Simulation summary

compound & symmetry & case & functional & remark & maximum zone-center phonon frequency (no LO-TO splitting) [cm-1] \\
\hline
AcN$_4$PZn$_2$ & I$\bar{4}$2m, No. 121 & - & DFT-PBEsol & without LO-TO splitting & 843 \\
As$_3$B$_3$In$_2$Sb$_2$ & Imm2, No. 44 & under 16 GPa pressure & PET-MAD-S 1.6 (machine-learned potential) & doubtful: it relaxed to a cell whose proportions differ from the given one's by over 8%; without LO-TO splitting & 740 \\
ZrScRh10 & C2/m & -0.75% uniaxial strain along [100] & DFT-PBEsol & without LO-TO splitting & 255 \\
BaBr$_2$Cl$_2$Cs$_2$ & I4/mmm, No. 139 & - & DFT (LDA) & without LO-TO splitting & 287 \\
Ni$_2$PtTi & Cmcm, No. 63 & - & DFT-PBEsol & without LO-TO splitting & 268 \\
HfP$_2$V$_3$ & I4mm, No. 107 & - & DFT-PBEsol & without LO-TO splitting & 425 \\
CuIr$_5$ & P4/mmm, No. 123 & - & SevenNet-l3i5 (machine-learned potential) & without LO-TO splitting & 231 \\
MgNiP & P$\bar{6}$m2, No. 187 & - & DFT-PBEsol & without LO-TO splitting & 412 \\